DFT (r2SCAN) predicts that migration of the N_C–V_C pair in 4H-carborundum (path: the lowest for long-range travel within one plane, charge +2) (remark: a rival form or path lies close; the pair may not be bound; the supercell may bias an open shell's anisotropy; not checked against measurements) has a ΔP_min, lowest principal value of the transition-state elastic dipole tensor less the orientational average of the ground-state one (P > 0 for expansion) of -8.6 eV, a middle eigenvalue of ΔP = P_saddle − ⟨P_ground state⟩, with ⟨ ⟩ the average over orientations (positive for lattice expansion) of 0.9 eV and a max. principal value of the migration dipole tensor, transition state minus orientational average of the ground state (> 0 for expansion) of 23.9 eV.